First-principles data

An ultrathin sheet of BiSb3Se2Te4 (space group Cm, monoclinic) (2-layer) was studied in RPBE+D3, where its hole mass (harmonic mean over directions) equals 0.303 m_e.

Within revPBE, CsRbLiInCl6 (space group F-43m, cubic) (remark: doubtful) is found to have a hole mass (harmonic mean over directions) of 1.382 m_e.